DFT results

Q: What does r2SCAN give for the (010) surface plane of Co2Cr (Cmcm) (6.4 Å film) (remark: doubtful: it includes the strain energy of another functional's geometry)?
A: The surface energy per unit area is 2.68 J m-2.

Task: estimate the vdW-DF2 result for the (110) surface of Mg4Cu5Zn (P4/mmm) (6.5 Å film) (remark: doubtful).
Answer: electronic density of states near the Fermi level (within about 0.2 eV) 0.315 states/eV per atom

Q: What does HSEsol give for an isolated sheet of S2Se4Sn2V (Cm) (2 layers)?
A: The largest local spin magnetic moment μ_spin is 1.377 μB.

Q: What does optPBE-vdW give for the neutral point defect Sc_i in S3Sc2Zr (P63/mmc) (36-atom cell, from the pure elements) (remark: doubtful: it includes the strain energy of another functional's geometry)?
A: The E_form is 4.06 eV.

Task: estimate the PBEsol result for C3Hf3N2Nb2 (I4/mmm).
Answer: cell volume per atom 11.4 Å³/atom

Q: What does LDA give for the (11-20) surface plane of Hf2Mg3 (R-3m) (9.5 Å film) (remark: doubtful: it includes the strain energy of another functional's geometry)?
A: The surface energy per unit area is 1.48 J m-2.

Task: estimate the HSE06 result for the (100) surface plane of K2PdS2 (Immm) (9.0 Å film) (remark: doubtful: the run may have ended in a false, metastable or unconverged electronic or spin state).
Answer: computed energy gap 0.00 eV

Q: What does HISS give for the (100) surface of GaAl2As3 (Pmn21) (4.0 Å film)?
A: The computed minimum direct band gap is 2.961 eV.